{"formula": "YAgTe2", "sg": "C2/m", "xc": "GGA-PBEsol", "remark": "doubtful: it relaxed to a cell whose proportions differ from the given one's by over 8%", "volume [Å³/atom]": 27.3}
{"formula": "RbGaPH", "sg": "P6_3mc", "xc": "GGA-PBEsol", "computed smallest direct gap [eV]": 1.762}